Task: estimate the r2SCAN result for C3 La2 Mo2 (C2/m).
Answer: mean Bader basin volume (La) 21.1 Å³, mean Bader basin volume (Mo) 16.4 Å³ and mean Bader basin volume (C) 13.6 Å³

Q: What does r2SCAN give for Cu1 K1 Nd2 S4 (Cmcm)?
A: The mean Bader basin volume (K) is 21.0 Å³, the mean Bader basin volume (Nd) is 19.0 Å³, the mean Bader basin volume (Cu) is 14.1 Å³ and the mean Bader basin volume (S) is 31.1 Å³.

Task: estimate the r2SCAN result for Mn5Si (Amm2).
Answer: mean Bader basin volume (Mn) 12.6 Å³ and mean Bader basin volume (Si) 16.4 Å³

Q: What does r2SCAN give for Pt1 Zn5 Zr6 (Immm)?
A: The mean Bader basin volume (Zr) is 16.2 Å³, the mean Bader basin volume (Pt) is 26.7 Å³ and the mean Bader basin volume (Zn) is 19.5 Å³.